First-principles data

Ni(NO3)2 [R-3] / r2SCAN+U / elastic stiffness C15: 0.1 GPa
Sc5SeS5 [C2/m] / r2SCAN / elastic stiffness C11: 165 GPa / elastic stiffness C12: 30.5 GPa / elastic stiffness C13: 50.9 GPa / elastic stiffness C22: 212 GPa / elastic stiffness C23: 33.6 GPa / elastic stiffness C33: 168 GPa
Al4GeS7 [Pmn2_1] / r2SCAN / elastic stiffness C11: 52.8 GPa / elastic stiffness C12: 19.1 GPa / elastic stiffness C13: 7.3 GPa / elastic stiffness C22: 56.8 GPa / elastic stiffness C23: 8.0 GPa / elastic stiffness C33: 55.6 GPa
Cu2Ge3O8 [C2/m] / r2SCAN / elastic stiffness C44: 92.1 GPa / elastic stiffness C55: 79.0 GPa / elastic stiffness C66: 49.4 GPa / elastic stiffness C15: 30.2 GPa / elastic stiffness C25: 7.1 GPa / elastic stiffness C35: -38.3 GPa
BaSrSi4O4N4 [P1] / r2SCAN / elastic stiffness C24: 20.5 GPa / elastic stiffness C25: 26.7 GPa / elastic stiffness C26: -2.7 GPa / elastic stiffness C34: 10.3 GPa / elastic stiffness C35: 10.7 GPa / elastic stiffness C36: 24.0 GPa
Ba2SrSn2Sb4 [C2/m] / r2SCAN+rVV10 / elastic stiffness C44: 9.2 GPa / elastic stiffness C55: 17.6 GPa / elastic stiffness C66: 16.2 GPa / elastic stiffness C15: 3.1 GPa / elastic stiffness C25: 1.3 GPa / elastic stiffness C35: 2.7 GPa
Ti2Ga [Cmcm] / r2SCAN / elastic stiffness C44: 54.2 GPa / elastic stiffness C55: 81.4 GPa / elastic stiffness C66: 67.0 GPa
Ca2MgSe3 [Immm] / r2SCAN / elastic stiffness C44: 31.9 GPa / elastic stiffness C55: 40.8 GPa / elastic stiffness C66: 32.5 GPa
Ta4Mo3Fe [Pmmm] / r2SCAN / elastic stiffness C44: 131 GPa / elastic stiffness C55: 74.4 GPa / elastic stiffness C66: 79.8 GPa
Y2Sc3Sb2 [C2/m] / r2SCAN+rVV10 / elastic stiffness C11: 115 GPa / elastic stiffness C12: 55.4 GPa / elastic stiffness C13: 37.0 GPa / elastic stiffness C22: 113 GPa / elastic stiffness C23: 47.8 GPa / elastic stiffness C33: 127 GPa
PN4H8Cl [Pbcn] / r2SCAN+rVV10 / elastic stiffness C11: 14.5 GPa / elastic stiffness C12: 8.0 GPa / elastic stiffness C13: 16.8 GPa / elastic stiffness C22: 49.1 GPa / elastic stiffness C23: 16.0 GPa / elastic stiffness C33: 50.3 GPa
CrRu5 [Cm] / r2SCAN / elastic stiffness C11: 529 GPa / elastic stiffness C12: 151 GPa / elastic stiffness C13: 164 GPa / elastic stiffness C22: 525 GPa / elastic stiffness C23: 168 GPa / elastic stiffness C33: 510 GPa
Y6As5Se [C2/m] / r2SCAN / elastic stiffness C11: 155 GPa / elastic stiffness C12: 39.6 GPa / elastic stiffness C13: 52.0 GPa / elastic stiffness C22: 156 GPa / elastic stiffness C23: 52.7 GPa / elastic stiffness C33: 143 GPa
half-Heusler LaPtBi [F-43m] / r2SCAN+rVV10 / elastic stiffness C11: 156 GPa / elastic stiffness C12: 55.6 GPa / elastic stiffness C44: 29.8 GPa
Ca2PdRuO6 [C2/m] / r2SCAN / elastic stiffness C44: 51.6 GPa / elastic stiffness C55: 76.7 GPa / elastic stiffness C66: 30.9 GPa / elastic stiffness C15: 6.4 GPa / elastic stiffness C25: -16.6 GPa / elastic stiffness C35: -18.8 GPa
Ca2P2O7 (calcium diphosphate) [C2/m] / r2SCAN / elastic stiffness C46: 25.2 GPa
MoNiRu [P21/m] / r2SCAN / elastic stiffness C11: 448 GPa / elastic stiffness C12: 172 GPa / elastic stiffness C13: 222 GPa / elastic stiffness C22: 484 GPa / elastic stiffness C23: 196 GPa / elastic stiffness C33: 401 GPa
La3B2N4 [Immm] / r2SCAN / elastic stiffness C11: 219 GPa / elastic stiffness C12: 72.8 GPa / elastic stiffness C13: 85.0 GPa / elastic stiffness C22: 319 GPa / elastic stiffness C23: 80.4 GPa / elastic stiffness C33: 295 GPa
CsAg2BiS3 [P2_1/c] / r2SCAN+rVV10 / elastic stiffness C44: 18.0 GPa / elastic stiffness C55: 12.3 GPa / elastic stiffness C66: 2.1 GPa / elastic stiffness C15: 4.6 GPa / elastic stiffness C25: 1.5 GPa / elastic stiffness C35: -6.0 GPa
CaBr2·6H2O [P321] / r2SCAN+rVV10 / elastic stiffness C11: 46.4 GPa / elastic stiffness C12: 28.0 GPa / elastic stiffness C13: 12.9 GPa / elastic stiffness C33: 38.4 GPa / elastic stiffness C44: 12.4 GPa / elastic stiffness C14: 0.4 GPa
Y5SiSe4 [I4/m] / r2SCAN / elastic stiffness C11: 165 GPa / elastic stiffness C12: 42.1 GPa / elastic stiffness C13: 24.4 GPa / elastic stiffness C33: 197 GPa / elastic stiffness C44: 33.4 GPa / elastic stiffness C66: 47.5 GPa
Ba4FeRh2O9 [P321] / r2SCAN+U / elastic stiffness C11: 171 GPa / elastic stiffness C12: 78.8 GPa / elastic stiffness C13: 64.5 GPa / elastic stiffness C33: 260 GPa / elastic stiffness C44: 44.4 GPa / elastic stiffness C14: 3.6 GPa
Pt2InGa [Pmmn] / r2SCAN (remark: elastically unstable) / elastic stiffness C44: 64.6 GPa / elastic stiffness C55: -16.0 GPa / elastic stiffness C66: 71.2 GPa
Ba12Zn6In [Im-3] / r2SCAN / elastic stiffness C11: 23.9 GPa / elastic stiffness C12: 9.3 GPa / elastic stiffness C44: 8.0 GPa
CuSnSb [F-43m] / r2SCAN / elastic stiffness C11: 119 GPa / elastic stiffness C12: 45.9 GPa / elastic stiffness C44: 6.9 GPa
Sc3Mg7 [C2/m] / r2SCAN / elastic stiffness C11: 70.5 GPa / elastic stiffness C12: 37.8 GPa / elastic stiffness C13: 31.3 GPa / elastic stiffness C22: 97.3 GPa / elastic stiffness C23: 4.6 GPa / elastic stiffness C33: 103 GPa
MnAlIrO6 [P-31c] / r2SCAN+U / elastic stiffness C11: 352 GPa / elastic stiffness C12: 107 GPa / elastic stiffness C13: 91.4 GPa / elastic stiffness C33: 226 GPa / elastic stiffness C44: 108 GPa / elastic stiffness C15: -33.8 GPa
agmantinite (Ag2MnSnS4) / r2SCAN / elastic stiffness C11: 76.7 GPa / elastic stiffness C12: 43.6 GPa / elastic stiffness C13: 39.7 GPa / elastic stiffness C22: 75.5 GPa / elastic stiffness C23: 47.0 GPa / elastic stiffness C33: 94.2 GPa
RuPtAg [P4/nmm] / r2SCAN / elastic stiffness C11: 425 GPa / elastic stiffness C12: 86.1 GPa / elastic stiffness C13: 141 GPa / elastic stiffness C33: 266 GPa / elastic stiffness C44: 74.6 GPa / elastic stiffness C66: 69.3 GPa
Ag2BeSnS4 [I-4] / r2SCAN / elastic stiffness C11: 88.0 GPa / elastic stiffness C12: 58.3 GPa / elastic stiffness C13: 56.8 GPa / elastic stiffness C33: 77.2 GPa / elastic stiffness C44: 23.3 GPa / elastic stiffness C66: 32.9 GPa
PtV2S6 [C2/m] / r2SCAN+rVV10 / elastic stiffness C46: -1.9 GPa
Sc2Rh3Ir3B4 [P2/m] / r2SCAN / elastic stiffness C46: -1.6 GPa